Bismuth-site antimony (SbBi) in Bi2ZnK4 in C222_1 (1 of 8 replaced) was studied in r2SCAN meta-GGA, where its ΔE_sub equals -0.27 eV. Sulfur-site arsenic (AsS) in AuLaSTe in Pbcm (1 of 8 replaced) was studied in r2SCAN meta-GGA, where its ΔE_sub equals 2.18 eV. Ag substituting for Au (8-fold site) in MgAu6 in P4/mmm (1 in 24) was studied in SCAN+rVV10 (remark: doubtful: it includes the strain energy of another functional's geometry), where its ΔE_sub equals 0.02 eV. Within WC, tin-site bismuth (BiSn) (3-fold site) in Sn2Ge4SeTe5 in P3m1 (1 of 6 replaced) (remark: doubtful: it includes the strain energy of another functional's geometry) is found to have a ΔE_sub of 0.76 eV. Nitrogen-site oxygen (ON) in dititanium nitride (Ti2N) in P-3m1 (1 of 9 replaced) was studied in r2SCAN+D3(BJ)-ATM, where its ΔE_sub equals -1.72 eV. Indium-site aluminum (AlIn) (site 1 of 2) in InAg2 in P-62m (1 of 9 replaced) was studied in PET-OMAD-S (machine-learned potential), where its ΔE_sub equals -0.19 eV. Within r2SCAN meta-GGA, antimony-site arsenic (AsSb) (site 2 of 2) in GaIn3P2Sb2 in P1 (1 of 8 replaced) is found to have a ΔE_sub of -0.34 eV. Within r2SCAN meta-GGA, germanium-site aluminum (AlGe) in AuBaGe in P2_13 (1 of 8 replaced) is found to have a ΔE_sub of 0.11 eV. Within MACE-MPA-0 (machine-learned potential), nickel-site cobalt (CoNi) in SnNi2Sc5 in Fmmm (1 of 8 replaced) is found to have a ΔE_sub of 0.25 eV. Li substituting for Al (site 1 of 3) in TiAl2 in Cmmm (1 in 24) was studied in DFT (PBEsol), where its ΔE_sub equals 0.73 eV. Within r2SCAN meta-GGA, nickel-site silver (AgNi) in NiTa in P6_3/mmc (1 of 18 replaced) is found to have a ΔE_sub of 1.86 eV. Within DFT (PBEsol), phosphorus-site arsenic (AsP) (5-fold site) in Pt2Ir2La2P3 in I-4m2 (1 of 12 replaced) (remark: doubtful: it relaxed to a cell whose proportions differ from the given one's by over 8%) is found to have a ΔE_sub of 0.72 eV. Within r2SCAN meta-GGA, tungsten-site zirconium (ZrW) in Mo5W2Ta in I4/mmm (1 of 8 replaced) is found to have a ΔE_sub of 0.03 eV. Within SevenNet-l3i5 (machine-learned potential), Se substituting for Cl (next to 1 Au) in Cs2CuAuCl6 in I4/mmm (1 in 18) is found to have a ΔE_sub of 1.58 eV. Within r2SCAN meta-GGA, rhodium-site palladium (PdRh) in CuRh2Si in Fm-3m (1 of 16 replaced) is found to have a ΔE_sub of 0.21 eV. Ge substituting for As in Sb4AsTe7 in P-3m1 (1 in 4) was studied in BEEF-vdW, where its ΔE_sub equals -0.64 eV. Hf substituting for Nb in TaNb in Fd-3m (1 in 16) was studied in HSE06 hybrid DFT, where its ΔE_sub equals 0.43 eV. Aluminum-site tellurium (TeAl) in aluminium nitride (AlN) in F-43m (1 of 27 replaced) was studied in r2SCAN+rVV10, where its ΔE_sub equals 9.80 eV. Magnesium-site aluminum (AlMg) in NiMgP in P4/nmm (1 of 16 replaced) was studied in HSE06 hybrid DFT, where its ΔE_sub equals 0.30 eV. Within r2SCAN meta-GGA, silicon-site cobalt (CoSi) in Hf3Si2 in P4/mbm (1 of 12 replaced) is found to have a ΔE_sub of 2.11 eV. Silver-site manganese (MnAg) in SnAg2MgSe4 in I-42m (1 of 10 replaced) was studied in r2SCAN+rVV10, where its ΔE_sub equals -0.73 eV. Scandium-site indium (InSc) in SnScTe in P4/nmm (1 of 8 replaced) was studied in PET-OMat-S (machine-learned potential), where its ΔE_sub equals 2.87 eV. Sodium at the scandium position in AlB2-type scandium diboride in No. 191 (1 in every 8 substituted) was studied in DFT-LDA (remark: doubtful: it includes the strain energy of another functional's geometry), where its ΔE_sub equals 4.32 eV. As substituting for Ge in kesterite Cu2ZnGeS4 in I-4 (1 in 4) was studied in r2SCAN meta-GGA, where its ΔE_sub equals 1.70 eV. Within r2SCAN meta-GGA, tin-site silicon (SiSn) in SnIn2Rh2 in P4/mbm (1 of 6 replaced) is found to have a ΔE_sub of -0.14 eV. Scandium-site magnesium (MgSc) (11-fold site) in WSc6Sb2 in P31m (1 of 18 replaced) was studied in HSE06 hybrid DFT (remark: doubtful: it includes the strain energy of another functional's geometry), where its ΔE_sub equals 0.96 eV. Within r2SCAN meta-GGA, nickel-site iron (FeNi) (4-fold site) in Ga4Ni3RhY2 in C222 (1 of 9 replaced) is found to have a ΔE_sub of 0.78 eV. Aluminum-site germanium (GeAl) (13-fold site) in Al8CuRh2 in C2/m (1 of 24 replaced) was studied in DFT-LDA (remark: doubtful: it includes the strain energy of another functional's geometry), where its ΔE_sub equals 0.35 eV. Tellurium-site bismuth (BiTe) (next to 2 Cd and 2 Zn) in Zn3CdSe2Te2 in Amm2 (1 of 8 replaced) was studied in r2SCAN+D3(BJ) (remark: doubtful: it includes the strain energy of another functional's geometry), where its ΔE_sub equals 2.07 eV. Within DFT (PBEsol), gold-site gallium (GaAu) (next to 8 Au and 6 Mg) in SnAu4Mg2 in C2/m (1 of 24 replaced) (remark: doubtful) is found to have a ΔE_sub of -0.33 eV. Within GAM, Sn substituting for Al (12-fold site) in Ir5Al6 in C2/m (1 in 18) (remark: doubtful: it includes the strain energy of another functional's geometry) is found to have a ΔE_sub of 0.92 eV. Within PET-MAD-S 1.6 (machine-learned potential), mercury-site indium (InHg) in HgAg2GeS3Se in Cm (1 of 4 replaced) is found to have a ΔE_sub of -0.77 eV.